formula; symmetry; system; method; remark; result
Ti2CN; P-1; V_C^×, pure-element reservoirs, 32-atom supercell; r2SCAN; doubtful: it includes the strain energy of another functional's geometry; E_f 1.05 eV
LaMgSi (110); I41md; 4.6 Å thick; LDA; -; surface energy per unit area 1.10 J/m^2
Nb2W3Mo2; Fmm2; -; PBE; -; "a 3.201 Å; unit-cell edge length b 4.532 Å; lattice parameter c 31.93 Å"
TiMo3CN3; P3m1; neutral Mo vacancy (site 3 of 3), 32-atom cell; PBE; -; electronic DOS in a window of about ±0.4 eV centered on the Fermi energy 0.357 states/eV per atom
B4PN3; P-43m; -; PBEsol; -; "reciprocal of the direction-averaged inverse hole effective mass 0.412 m0; G_H 267.4 GPa; E_VRH 613.5 GPa; max. Γ phonon freq. (computed cell) 1160 1/cm; energy of mixing ΔE_mix (reference states: BN and BP, both in space group F-43m) 485.9 meV atom⁻¹"
Ag4SeSO8; F222; -; B3LYP; doubtful: it includes the strain energy of another functional's geometry; energy of mixing ΔE_mix (reference states: Ag2SO4 and Ag2SeO4, both in space group Fddd) 2.215 meV atom⁻¹
Li2Fe2PAs; P4mm; -; PBEsol; -; "a 3.693 Å; lattice parameter c 5.945 Å"
MnFeB2; -; slab cut parallel to the (100) plane, approximately 7 Å thick, indexed in the ordered unit cell, with V on the outermost Fe sites; PBE; -; "electronic DOS in a window of about ±0.2 eV centered on the Fermi energy 0.597 states/eV per atom; electron spin polarization in an energy window around E_F 8.04 %; highest spin magnetic moment among all atomic sites 3.126 μB"
ordered In0.5Al0.5N; R3m; Zn_In, on 1 of 7 sublattice sites; PBEsol; doubtful: the moment doesn't fit the electron count, so bands are partly filled on this k-mesh; "cell spin magnetic moment 0.543 μB; highest spin magnetic moment among all atomic sites 0.072 μB"
potassium bismuth sulfide (KBiS2); R-3m; (11-20) facet, 4.2 Å thick; PBEsol+D3(BJ); -; surface energy per unit area 0.56 J/m^2
Li2NbBiO6; R3; V_Li^× (3-fold site), 40-site supercell; PBE; -; "average outward displacement of the defect's nearest neighbors 0.179 Å; largest displacement of a host atom 0.234 Å"
molybdenum disulfide (MoS2); -; 2D sheet; LDA (VWN); -; "calculated largest energy gap near the Fermi level 1.595 eV; calculated ε(lowest unoccupied) − ε(highest occupied) 1.595 eV"
LiPt; P-6m2; (11-20) surface, 5.5 Å film; PBE; -; "average nearest-neighbour interatomic distance 2.624 Å; distance between the top and bottom atomic planes of the slab 4.773 Å; shortest interatomic distance 2.551 Å"
orthorhombic NiGe; Pnma; (001) surface, 5.7 Å film; r2SCAN; -; electronic DOS in a window of about ±0.2 eV centered on the Fermi energy 0.514 states/eV per atom
ordered Sb2Se0.5Te2.5; P2/m; -; PBE+D3(BJ); -; calculated ε(lowest unoccupied) − ε(highest occupied) 0.089 eV
AgSbBr4; P2/m; 2D sheet, thickness of 3 layers; LDA; -; calculated band gap 1.25 eV